Simulation summary

According to RPBE-D3//r²SCAN+rVV10, (benzene)(1,3-cyclohexadiene)ruthenium adsorbed on Si(100)-(2×1), with one Cl on each dimer atom (molecular adsorption, coverage 0.85 nm⁻²) (remark: not checked against measurements; the gap nearly closes, so it's sensitive to the cell and method) has an energy of adsorption, negative when adsorption is favorable of -0.53 eV.
According to ωB97M-V//r²SCAN+rVV10, H adatom on Cl-terminated Ge(100)-(2×1) (one Cl per dimer atom) (surface coverage 0.78 /nm²) (remark: not checked against measurements; distant slab atoms move, so it may depend on the cell's size; a bond of the surface opens) has an energy of adsorption, negative when adsorption is favorable of -1.50 eV and an adsorption energy per half H<sub>2</sub> molecule consumed, free H<sub>2</sub> as reference of 0.86 eV.